Q: What does HISS give for Nb<sub>Ti</sub> (q = 0) (site 2 of 3) in monoclinic NbTi<sub>5</sub>C<sub>6</sub> [P2/m, monoclinic] (24-atom cell)?
A: The density of states N(E) averaged over approximately E<sub>F</sub> ± 0.4 eV is 0.164 states/eV per atom.

Q: What does OFR2 give for Ag<sub>Pd</sub> in FeSi-type PdAl (1 in 16)?
A: The density of states N(E) averaged over approximately E<sub>F</sub> ± 0.4 eV is 0.224 states/eV per atom.

Task: estimate the r²SCAN+SOC result for Zr3C2Si [P63/mmc].
Answer: density of states N(E) averaged over approximately E<sub>F</sub> ± 0.4 eV 0.279 states/eV per atom

Task: estimate the HSE result for Nb<sub>Mo</sub> (site 2 of 3) in trigonal TiMo<sub>3</sub>Ga<sub>2</sub>C<sub>2</sub> [P3m1, trigonal] (1 in 12).
Answer: density of states N(E) averaged over approximately E<sub>F</sub> ± 0.4 eV 0.352 states/eV per atom

Q: What does r²SCAN+SOC give for V<sub>Pt</sub> (q = 0) (next to 6 Pt and 6 Rh) in monoclinic Rh<sub>3</sub>Pt<sub>5</sub> [C2, monoclinic] (32-atom cell)?
A: The density of states N(E) averaged over approximately E<sub>F</sub> ± 0.4 eV is 1.413 states/eV per atom.

Q: What does r²SCAN give for Ti<sub>Nb</sub> in Cr3Si-type Nb<sub>3</sub>Rh (1 in 24)?
A: The density of states N(E) averaged over approximately E<sub>F</sub> ± 0.4 eV is 0.788 states/eV per atom.

Task: estimate the LDA result for Au<sub>Ni</sub> in tetragonal VNi [P4/nmm, tetragonal] (1 in 16).
Answer: density of states N(E) averaged over approximately E<sub>F</sub> ± 0.4 eV 0.986 states/eV per atom

Q: What does r²SCAN+SOC give for a neutral N interstitial in NbIn [I4/mmm] (24-atom cell)?
A: The density of states N(E) averaged over approximately E<sub>F</sub> ± 0.4 eV is 0.532 states/eV per atom.

Task: estimate the HSE result for Zr substituting for Hf in HfPd4Al3 [R-3m] (1 in 4).
Answer: density of states N(E) averaged over approximately E<sub>F</sub> ± 0.4 eV 0.363 states/eV per atom

Q: What does r²SCAN+rVV10 give for Al<sub>Pt</sub> (next to 11 Cu and 1 Pt) in monoclinic Pt<sub>3</sub>Cu<sub>8</sub> [C2/m, monoclinic] (1 in 9)?
A: The density of states N(E) averaged over approximately E<sub>F</sub> ± 0.4 eV is 0.332 states/eV per atom.

Task: estimate the BEEF-vdW result for cubic Ru<sub>3</sub>Ge<sub>7</sub> [Im-3m, cubic].
Answer: density of states N(E) averaged over approximately E<sub>F</sub> ± 0.4 eV 0.452 states/eV per atom

Task: estimate the HSE result for Pd<sub>Zn</sub> (q = 0) in cubic TiPdZnAl [F-43m, cubic] (32-atom cell).
Answer: density of states N(E) averaged over approximately E<sub>F</sub> ± 0.4 eV 0.316 states/eV per atom

Q: What does HISS give for C<sub>i</sub> (q = 0) in triclinic Ba<sub>8</sub>IrO<sub>2</sub> [P-1, triclinic] (33-atom cell)?
A: The density of states N(E) averaged over approximately E<sub>F</sub> ± 0.4 eV is 0.718 states/eV per atom.

Q: What does OFR2 give for trigonal Co<sub>4</sub>Pd<sub>3</sub>Ni<sub>3</sub> [P3m1, trigonal]?
A: The density of states N(E) averaged over approximately E<sub>F</sub> ± 0.4 eV is 1.131 states/eV per atom, the spin polarization ratio near the Fermi energy is -67.05 % and the largest atomic spin magnetic moment is 1.937 μB.

Task: estimate the r²SCAN+SOC result for V<sub>Ta</sub> (q = 0) in orthorhombic LaTa<sub>2</sub>N<sub>4</sub> [Cmcm, orthorhombic] (42-atom cell).
Answer: density of states N(E) averaged over approximately E<sub>F</sub> ± 0.4 eV 0.043 states/eV per atom

Task: estimate the mTASK result for V<sub>Pd</sub> (q = 0) (site 1 of 5) in tetragonal ZrPd<sub>14</sub>Au [P4/mmm, tetragonal] (32-atom cell).
Answer: density of states N(E) averaged over approximately E<sub>F</sub> ± 0.4 eV 1.025 states/eV per atom